[HISS] Cl on O's site in amorphous InGaZnO4 (cooled at 3 K/ps) (remark: a learned potential made the glass; not checked against measurements): σ(ΔE_rxn) over sites for filling V_O from ½Cl2 (q = 0 → +1, E_F = E_C) = 0.58 eV, σ(ΔE_rxn) over sites for filling V_O from ½Cl2 (q = +2 → +1, E_F = E_C) = 0.74 eV
[HISS] O-site F dopant in amorphous InGaZnO (In/Ga/Zn = 3/1/1) (remark: a learned potential made the glass; not checked against measurements; the sites that gave a value needn't be typical): σ(ΔE_rxn) over sites for filling V_O from ½F2 (q = 0 → +1, E_F = E_C) = 0.67 eV, σ(ΔE_rxn) over sites for filling V_O from ½F2 (q = +2 → +1, E_F = E_C) = 0.62 eV
[DD-PBE0] O-site F dopant in amorphous InGaZnO (In/Ga/Zn = 4/1/1) (remark: a learned potential made the glass; not checked against measurements; the sites that gave a value needn't be typical): σ(ΔE_rxn) over sites for filling V_O from ½F2 (q = 0 → +1, E_F = E_C) = 0.13 eV, σ(ΔE_rxn) over sites for filling V_O from ½F2 (q = +2 → +1, E_F = E_C) = 0.30 eV
[DFT-r2SCAN] substitutional Cl on the O site in amorphous In-Ga-O (In:Ga = 3:1) (remark: a learned potential made the glass; not checked against measurements; the sites that gave a value needn't be typical): σ(ΔE_rxn) over sites for filling V_O from ½Cl2 (q = 0 → +1, E_F = E_C) = 0.30 eV
[DFT-HSE06] substitutional F on the O site in amorphous In-Zn-O (In:Zn = 1:2) (remark: a learned potential made the glass; not checked against measurements; the sites that gave a value needn't be typical): σ(ΔE_rxn) over sites for filling V_O from ½F2 (q = 0 → +1, E_F = E_C) = 0.43 eV